Computed values

HSE06 run on Ba6AlIn3O12 (Amm2) (remark: doubtful: it includes the strain energy of another functional's geometry) finished: alloy formation enthalpy from the I4/mmm parent compounds Ba3In2O6 and Ba3Al2O6 = 5.948 meV/atom